First-principles data

Q: What does DFT-r2SCAN give for an O atom (bonded to 1 In and 2 Ga; 2.90 Å from the defect) at an O vacancy (charge 0; the missing O was bonded to 1 In and 2 Ga; nearest metals In at 1.7 Å, Ga at 1.8 Å, Ga at 2.5 Å, Ga at 3.3 Å and In at 3.4 Å) in amorphous In-Ga oxide (In:Ga = 2:1) (remark: such values missed their lab check; a learned potential made the glass; includes a lasting rearrangement of the glass)?
A: The ¹⁷O quadrupole coupling constant (C_Q) is 5.38 MHz and the asymmetry parameter of the nuclear quadrupole interaction is 0.23.

Task: estimate the DFT-r2SCAN result for an O atom (bonded to 1 In and 2 Ga; 3.44 Å from the defect) at an O vacancy holding one H (charge -1; as H on metal; the missing O was bonded to 1 In, 2 Ga and 1 Zn; nearest metals Zn at 1.8 Å, Ga at 2.2 Å, Ga at 2.4 Å, In at 2.5 Å and Ga at 2.9 Å) in a-InGaZnO4 (remark: such values missed their lab check; a learned potential made the glass; it may ionize in a larger cell; metals trap two of the electrons, and in HSE06 such forms are almost never as stable as charge +1; includes a lasting rearrangement of the glass).
Answer: ¹⁷O quadrupole coupling constant (C_Q) 3.33 MHz and asymmetry parameter of the nuclear quadrupole interaction 0.66

Task: estimate the DLPNO-CCSD(T)/CBS//B3LYP-D4 plus ωB97M-V/SMD solvation result for the aqueous cleavage of the Si-Sn bond of SiH3-SnH3 (a cluster model of SiGeSn) by HF (3 further explicit waters, etchant at 1 mol/L, associative path) (remark: this method missed its lab check; no saddle was found, so a constrained structure stands in for it).
Answer: free energy of the second transition state (Si–Sn bond breaking) relative to the isolated reactants at 25 °C 84.2 kJ/mol

Q: What does DFT-PBEsol give for the band of the antisymmetric N-H stretch of NH2 bonded to Al and Hf (one mode per cell) at the reacting site after the step N-H* + HfCl4 → N-HfCl3* + HCl on AlN(10-10), with one NH2 on each top Al and one H on each top N (0.9 nm² cell) (remark: the product may have lower forms)?
A: The average length of the stretching bonds is 1.031 Å.

Task: estimate the rev-vdW-DF2 result for IrF6* on CH3-precovered Ir(111), 5.8 CH3 nm⁻² (supercell area of 1.03 nm²).
Answer: minimum bond length from adsorbed-species fluorine to surface iridium 2.15 Å and d_max(Ir-F) within the adsorbate 2.00 Å

Q: What does transition-state theory on HSE06-D3(BJ)//r²SCAN+rVV10 give for the reaction Mo(CO)5* + H2 → Mo(CO)5(H2) (which leaves the surface) on amorphous Si3N4 with 4.3 NH2 and 4.3 NH per nm², carrying the product of Mo(CO)6 → Mo(CO)5* + CO (1.16 nm² cell, gas at 10 Pa) (remark: not checked against measurements; its edge-sharing tetrahedra may be unusually reactive; one patch of a glass that a learned potential made; the slab has a lower form)?
A: The log10 of the net rate per site in s⁻¹ at 150 °C, for this reaction in the absence of competing ones is -7.7, the log10 of the net rate per site in s⁻¹ at 250 °C, for this reaction in the absence of competing ones is -5.5, the log10 of the net rate per site in s⁻¹ at 350 °C, for this reaction in the absence of competing ones is -4.0 and the log10 of the net rate per site in s⁻¹ at 450 °C, for this reaction in the absence of competing ones is -2.9.

Q: What does harmonic transition-state theory on RPBE//rev-vdW-DF2 give for the reaction Rh(cod)(Cp)* → Rh(cyclo[CCHCHCHCH])(cod)* + H* on Rh(111) precovered with 5.1 H per nm² (1.57 nm² cell, cod: 1,5-cyclooctadiene) (remark: the barrier may be too high, as the path starts above the reactants' lowest state; may be too fast, as any rise to the separated fragments isn't counted; the reactant is unbound in this method, so this means little)?
A: The log10 of the forward rate constant in s⁻¹ at 200 °C is 8.2, the log10 of the forward rate constant in s⁻¹ at 300 °C is 9.1 and the log10 of the forward rate constant in s⁻¹ at 400 °C is 9.7.

Task: estimate the B2GP-PLYP-D3(BJ)//ωB97X-D3(BJ) result for the gas-phase dissociative electron attachment e⁻ + PhNMe2 → C8H10N⁻ (SMILES [CH2]N(C)c1ccccc1) + H (parent molecule: N,N-dimethylaniline) (remark: not checked against measurements).
Answer: thermochemical onset at 0 K 3.57 eV

Task: estimate the scalar-relativistic r²SCAN result for a neutral Ne atom interacting with a neutral Ba atom in vacuum (sign convention: + for a positive Ba end, state: lowest found).
Answer: electric dipole moment μ(r = 2 Å) -0.99 D, electric dipole moment μ(r = 2.2 Å) -1.17 D, electric dipole moment μ(r = 2.4 Å) -1.31 D, electric dipole moment μ(r = 2.6 Å) -1.39 D, electric dipole moment μ(r = 2.8 Å) -1.39 D and electric dipole moment μ(r = 3 Å) -1.31 D

Q: What does scalar-relativistic CCSD(T) give for a neutral Ar atom interacting with a neutral As atom in vacuum (state: lowest found, energy reference: free atoms) (remark: not checked against measurements)?
A: The interaction energy at a separation of 2.6 Å is 0.821 eV, the interaction energy at a separation of 2.8 Å is 0.436 eV, the interaction energy at a separation of 3 Å is 0.220 eV, the interaction energy at a separation of 3.25 Å is 0.084 eV and the interaction energy at a separation of 3.5 Å is 0.023 eV.

Task: estimate the DD-PBE0 on HSE06 geometries result for the (Vac_{O} + C_{O}) complex in monoclinic zirconia (charge +1, spin 1/2, on the O site with 4 Zr at a mean 2.21 Å and the O site with 3 Zr at a mean 2.09 Å, about C1 symmetry, nucleus: Zr with 5 O at 2.05 to 2.18 Å and 1 C at 2.18 Å, 2.18 Å from the atom with the most spin) (remark: this charge is never the stable one; the isotropic part lacks core polarization).
Answer: ⁹¹Zr anisotropic hyperfine coupling constant b (A∥ = a + 2b) -4.75 MHz

Q: What does DFT-r2SCAN give for a Ga atom (neighbours O at 1.81, 1.86 and 1.92 Å; nearest metal In at 2.92 Å; 1.68 Å from the defect) with the most spin in its sphere at an O vacancy (charge +1; the missing O was bonded to 1 In, 1 Ga and 1 Zn; nearest metals Ga at 1.7 Å, Zn at 1.9 Å, In at 2.1 Å, In at 3.2 Å and Ga at 3.3 Å) in a-InGaZnO (In:Ga:Zn = 4:2:3) (remark: not checked against measurements; a learned potential made the glass; this method's Ga and In couplings were 30 to 70% too small in two measured radicals; the isotropic part lacks core polarization; this form is never the stable one in HSE06)?
A: The a_iso for ⁶⁹Ga is 2199 MHz, the smallest-magnitude ⁶⁹Ga A-tensor principal value is 2129 MHz, the intermediate-magnitude principal value of the ⁶⁹Ga hyperfine tensor is 2129 MHz and the ⁶⁹Ga hyperfine principal value (largest in magnitude) is 2340 MHz.

Q: What does PBEsol ΔSCF on r²SCAN+rVV10 geometries give for a Si atom (in F3Si; bonded to 3 F, and to Si of the surface) of reacted SiF4 (split into F3Si (on Si) and F (on Si)) on bare Si(100), with buckled dimers (p(2×2)) (coverage 0.85 per nm²) (remark: its lab check passed, but had no case like this; other products may be lower)?
A: The BE(Si 2p3/2) relative to E_vac of the surface prior to adsorption (single-line experimental calibration) is 107.67 eV and the binding energy offset of the silicon 2p3/2 photoemission peak from the substrate's own peak is 3.33 eV.

Q: What does r²SCAN+rVV10 give for tricarbonyl(cycloheptatriene)molybdenum adsorbed on a full inhibitor layer of (dimethylamino)trimethylsilane (bound by SiMe3(NMe2) → SiC5H14N* + ½ H2; 2.0 per nm²) on bare Mo(110) (1.54 nm² cell) (remark: not checked against measurements; it binds more strongly between the inhibitors)?
A: The molecular ΔE_ads (negative for binding) is -0.59 eV.

Task: estimate the HSE06+rVV10 on r²SCAN+rVV10 geometries result for lone tungsten atom on a free-standing one-layer 1H-MoS2 membrane with one vacant S column (two S atoms missing) (remark: not checked against measurements; leaving the opening costs more).
Answer: trans-sheet penetration energy barrier measured from the as-landed position 2.77 eV

Task: estimate the transition-state theory on r²SCAN+rVV10 result for the reaction O-H* + MoO2Cl2 → O-MoO2Cl* + HCl at a full inhibitor layer of 3-hexyne (bound by hexyne + H* → C6H11*; 2.7 per nm²), less one molecule per cell, on OH-terminated amorphous TiO2 (4.1 OH nm⁻²) (10 Pa gas pressure, 1.46 nm² cell) (remark: not checked against measurements; an unconfirmed saddle; one patch of a glass that a learned potential made; the separated products may be too high; with estimated vibrations).
Answer: log10 of the net rate per site in s⁻¹ at 250 °C, for this reaction in the absence of competing ones 4.2, log10 of the net rate per site in s⁻¹ at 400 °C, for this reaction in the absence of competing ones 4.1 and log10 of the net rate per site in s⁻¹ at 550 °C, for this reaction in the absence of competing ones 4.0

Task: estimate the DFT-PBEsol result for a perovskite cell of 8 SrTiO3 units with co-substitution of 1 Ti by Al and 1 O by F (lowest-energy configuration found, zero stress, space group P1, pseudocubic axes a ≤ b ≤ c, single-domain response at 0 K and constant strain) (remark: the same calculation in r2SCAN+rVV10 missed its lab check; a very soft mode makes the permittivity uncertain along one axis; the cell is polar, so this may be a frozen ferroelectric's response; its symmetry isn't settled; omits the quantum motion that keeps real SrTiO3 non-polar).
Answer: lowest eigenvalue of ε(0) 111, principal static dielectric constant ε2 (ε1 ≤ ε2 ≤ ε3) 234 and ε_static (largest eigenvalue) 262

Q: What does transition-state theory on rev-vdW-DF2//r²SCAN+rVV10 give for the reaction Hf(NMe2)4 → C8H23HfN4* + H* (by C-H scission; Hf(NMe2)4 = tetrakis(dimethylamido)hafnium) at a full inhibitor layer of trimethoxy(propyl)silane (bound by Si(nPr)(OMe)3 → SiC5H13O2* + CH3O*; 1.3 per nm²) on clean C54-TiSi2(001) (10 Pa gas pressure, 1.57 nm² cell) (remark: not checked against measurements; an unconfirmed saddle; the slab has a lower form; with estimated vibrations)?
A: The kB T² d ln k/dT for the reaction from the adsorbed state at 250 °C is 0.90 eV, the base-10 logarithm of the unimolecular rate constant from the adsorbed state in s⁻¹ at 250 °C is -0.5, the log10(k_rev/s⁻¹) at 250 °C is 10.4 and the log10 of the reactive uptake coefficient at 250 °C is -14.2.

Q: What does r²SCAN+rVV10 give for tBuNH2 adsorbed on bare NiAl(110) (coverage 1.08 per nm², intact)?
A: The surface distortion energy is 0.13 eV, the distortion energy of the adsorbate, E_dist,ads is 0.05 eV, the interaction energy of the strained adsorbate and surface in the distortion/interaction analysis is -1.40 eV and the Ec^nl contribution to E_ads is -0.36 eV.

Q: What does DFT-r2SCAN give for Ga0.75Sc0.25N (wurtzite), Al content 33.3% of cation sites (cell and ions relaxed to zero stress, single Ga20Al16Sc12N48 SQS cell) (remark: not checked against measurements)?
A: The static k value perpendicular to the c-axis at fixed strain is 9.83 and the static relative permittivity εr along c at constant strain is 12.37.

Q: What does DFT-HSE06 give for interstitial O in amorphous In-Ga-Zn oxide (In:Ga:Zn = 2:1:2) (at a site where it rests at charge 0 as a peroxide ion, with O bonded to Ga at 1.93 Å, In at 2.32 Å, In at 2.50 Å, and O bonded to Ga at 1.99 Å, Zn at 2.05 Å) (remark: a learned potential made the glass; not checked against measurements, and a related check on crystals missed; one site in one model; includes a lasting rearrangement of the glass)?
A: The (0/−2) transition level above the valence band is 1.57 eV.

Q: What does PBE0-D3(BJ)/SMD//B3LYP-D4 give for the wet-etch step in which OH⁻(aq) breaks the Si-Si bond of Si(SiH3)(SnH3)(OH)-SiH3 (cluster model of SiGeSn) (plus 3 explicit H2O, etchant conc. 1 M, proceeding associatively) (remark: this method missed its lab check)?
A: The ΔG‡(25 °C, largest rise from reactants or any earlier minimum) is 56.9 kJ/mol and the log10 k (Eyring, per bond, k in s⁻¹, 25 °C, 1 M etchant) is 2.8.

Q: What does TASK give for V_C near the 4H-SiC/SiO2 interface, SiO2 on both polar faces (6.4 Å from the SiO2/4H-SiC(0001) interface (Si face, interface 1), on the SiC side, site bonded to 4 Si) (remark: one site in one model; the same calculation in HSE06 missed its lab check)?
A: The effective correlation energy U_eff at charge state +1 is 0.08 eV, the effective correlation energy U_eff at charge state 0 is 1.06 eV and the effective correlation energy U_eff at charge state -1 is -0.05 eV.

Task: estimate the B3LYP-D4/C-PCM with no outer waters result for [CdF2(H2O)4] in water (singlet state, distorted octahedral geometry).
Answer: highest normal-mode frequency (harmonic) 3831 cm^-1